DFT results

Sc$_{4}$RhPd$_{2}$Ga [R-3m, No. 166], In$_{Ga}$, substitution level 1/4 by optPBE-vdW (remark: doubtful: it includes the strain energy of another functional's geometry) → energy of substitution 0.54 eV
A15 Mo$_{3}$Ir, Cu$_{Ir}$, substitution level 1/8 by r2SCAN → energy of substitution 0.87 eV
Ga$_{5}$P$_{4}$Sb [Cm, No. 8], Pb$_{Ga}$ (site 3 of 5), substitution level 1/15 by r2SCAN+rVV10 → energy of substitution 2.33 eV
Y$_{3}$Ni$_{6}$Al$_{2}$ [Im-3m, No. 229], Hf$_{Y}$, substitution level 1/12 by HSE06 → energy of substitution 0.20 eV
B1 indium(III) arsenide, Ge$_{As}$, substitution level 1/16 by LDA → energy of substitution 0.60 eV
Sn$_{8}$Ge$_{7}$Si [P1, No. 1], As$_{Sn}$ (site 3 of 8), substitution level 1/16 by LDA → energy of substitution 0.47 eV
Zr$_{2}$SnSiTe$_{2}$ [P-4m2, No. 115], Hf$_{Zr}$, substitution level 1/8 by HSE06 (remark: doubtful: it includes the strain energy of another functional's geometry) → energy of substitution 0.45 eV
orthorhombic perovskite BTO, Se$_{Ti}$, substitution level 1/6 by vdW-DF-C09 (remark: doubtful: it includes the strain energy of another functional's geometry) → energy of substitution 8.84 eV
Sr$_{2}$SbSnAs [P-1, No. 2], Ge$_{As}$, substitution level 1/6 by MACE-MPA-0+D3(BJ) (machine-learned potential) → energy of substitution 1.46 eV
MgRh$_{6}$Si$_{4}$ [P-6m2, No. 187], Sb$_{Si}$ (9-fold site), substitution level 1/12 by HSE06 (remark: doubtful: it includes the strain energy of another functional's geometry) → energy of substitution 1.50 eV
BaRh2GaAs [I4mm], Bi substituting for As, 1 in 5 by optPBE-vdW (remark: doubtful: it includes the strain energy of another functional's geometry) → energy of substitution 1.29 eV
RbAuZnS2 [C2/m], As substituting for S, 1 in 12 by LDA (remark: doubtful: it includes the strain energy of another functional's geometry) → energy of substitution 2.34 eV
UPTe [I4/mmm, No. 139], As$_{P}$, substitution level 1/10 by LDA (remark: doubtful: it includes the strain energy of another functional's geometry) → energy of substitution 0.37 eV
Gd$_{6}$FeBi$_{2}$ [P-62m, No. 189], Sn$_{Bi}$, substitution level 1/6 by r2SCAN → energy of substitution 0.41 eV
Ag4Zn [C2/m], Cu substituting for Zn, 1 in 7 by PBEsol → energy of substitution 0.37 eV
Ge$_{2}$SSe [P3m1, No. 156], Sb$_{Se}$, substitution level 1/9 by vdW-DF-C09 (remark: doubtful: it includes the strain energy of another functional's geometry) → energy of substitution 1.14 eV
MgNi2IrO6 [R3], Co substituting for Ni (site 1 of 2), 1 in 8 by GAM (remark: doubtful: it includes the strain energy of another functional's geometry) → energy of substitution 0.00 eV
Zr2Ni2P3 [P-1], Fe substituting for Ni (site 1 of 2), 1 in 8 by HSE06 (remark: doubtful: it includes the strain energy of another functional's geometry) → energy of substitution 1.87 eV
Pt$_{5}$Se$_{8}$Te$_{2}$ [P-1, No. 2], Sb$_{Se}$ (site 1 of 4), substitution level 1/16 by rVV10 → energy of substitution 0.03 eV
BaSrRhGe [R3m, No. 160], Ca$_{Sr}$, substitution level 1/7 by SG4 → energy of substitution -0.02 eV
Cs$_{2}$Tl$_{3}$Br$_{5}$ [C2/m, No. 12], Zn$_{Tl}$ (6-fold site), substitution level 1/9 by HSE06 (remark: doubtful: it includes the strain energy of another functional's geometry) → energy of substitution 1.56 eV
CaZn$_{3}$Ga [I4mm, No. 107], Li$_{Ga}$, substitution level 1/5 by r2SCAN → energy of substitution 1.02 eV
indium dibromide [Pnna, No. 52], Pb$_{In}$ (4-fold site), substitution level 1/16 by HSE06 (remark: doubtful: it includes the strain energy of another functional's geometry) → energy of substitution 1.77 eV
half-Heusler TiPtGe [F-43m], Cr substituting for Ge, 1 in 8 by PBEsol → energy of substitution 3.67 eV